First-principles data

We ran r²SCAN on Bi migration by the vacancy mechanism in AuAl2 (Fm-3m) (on Al's site, paired with a vacancy of Al) and found that its Bader charge of Bi in the lowest-energy configuration is 0.24 e, its magnetic moment of Bi in the lowest-energy state is 0 μ_B, its ΔV_rel (ground state) is 11.4 Å3, its shortest Bi-Au distance in the lowest-energy state is 2.75 Å and its shortest Bi-Al distance in the lowest-energy state is 3.11 Å.

When an Bi atom dissolved interstitially in amorphous La2O3 (net charge +1, mean of the cells) is calculated with r²SCAN (remark: a learned potential made the glass), the atoms-in-molecules charge of Bi in the pre-migration state is 0.60 e, the total magnetic moment in the initial state of migration is 0.0 μ_B, the closest-atom distance from Bi at the starting site for migration is 2.20 Å and the distortion energy of the amorphous matrix in the initial state of migration is -0.24 eV.